Calculated properties

crystal, symmetry, system, functional, remark, Hf-177 isotropic HFCC [MHz], ¹⁷⁷Hf anisotropic hyperfine parameter b (A∥ = a + 2b) [MHz]
monoclinic hafnium dioxide, #14, "C substitutional on O neighboring a Ca substitutional on Hf (C_O–Ca_Hf), charge -1, spin 1/2, on the O site with 3 Hf at a mean 2.08 Å, about C1 symmetry, nucleus: Hf with 6 O at 2.03 to 2.28 Å and 1 C at 2.22 Å, 2.22 Å from the atom with the most spin", PBEsol on HSE06 geometries, the isotropic part lacks core polarization, -14.6, 1.45